Simulation summary

* Au2Al (Pnma): r2SCAN pressure coefficient of the highest-frequency mode 3.7 cm-1/GPa, Grüneisen constant of the highest-frequency vibration 1.61, lowest mode gamma of vibrations at 50 cm-1 or higher 1.5, bulk modulus (K) 136 GPa